DFT results

An O atom (bonded to 3 In and 1 Zn; 3.87 Å from the defect) at an O vacancy (charge 0; the missing O was bonded to 2 In and 1 Ga; nearest metals Ga at 1.4 Å, In at 1.7 Å, In at 2.3 Å, Ga at 3.3 Å and Zn at 3.8 Å) in a-InGaZnO4 (low density, 4.75 g/cc) was studied in HSE06 on r2SCAN geometries (remark: such values missed their lab check; a learned potential made the glass), where its C_Q (e²qQ/h) of ¹⁷O equals -1.00 MHz.